Simulation summary

compound  symmetry  system  theory  remark  result
Si2ON2 (disilicon dinitride oxide)  Cmc21, orthorhombic  N vacancy  DD-RSH-CAM  further charges may be stable  emission width at 300 K (electron capture at charge +1) 0.84 eV
LiInSe2 (lithium indium selenide)  Pna21, orthorhombic  Se on the In site  r2SCAN+rVV10 with HSE06 band edges  -  emission width at 300 K (hole capture at charge -1) 0.36 eV
MgCdTe2  Cm  Mg vacancy, site 2a at 0.25 0 0.75  r2SCAN+rVV10 with HSE06 band edges  further charges may be stable  emission width at 300 K (electron capture at charge -1) 0.31 eV
Sn2TeS3  C2/m  Al on Sn's site, site 4i at 0.25 0 0.5  r2SCAN+rVV10 with HSE06 band edges  -  emission width at 300 K (electron capture at charge 0) 0.30 eV
Ca2B6O11 (dicalcium hexaborate)  P21/c, monoclinic  substitutional Be on the B site, on the 4e position, fractional coordinates 0.01, 0.25, 0.99  r2SCAN with HSE06 band edges  further charges may be stable  emission width at 300 K (electron capture at charge 0) 0.93 eV
3C-SiC  F-43m  V on Si's site  r2SCAN with HSE06 band edges  further charges may be stable  emission width at 300 K (hole capture at charge 0) 0.39 eV
orthorhombic barium orthosilicate  Pnma, orthorhombic  substitutional Al on the Si site  HSE06  -  emission width at 300 K (electron capture at charge 0) 0.69 eV
Sc4In2O9  P-3c1, trigonal  substitutional Mg on the Sc site, 4d site at (1/3, 2/3, 0.31)  r2SCAN with HSE06 band edges  further charges may be stable  emission width at 300 K (electron capture at charge 0) 0.66 eV